formula & space group & functional & E$_{form}$ [eV atom⁻¹] \\
\hline
CsCl-type CaPd & Pm$\bar{3}$m & optB88-vdW & -0.8 \\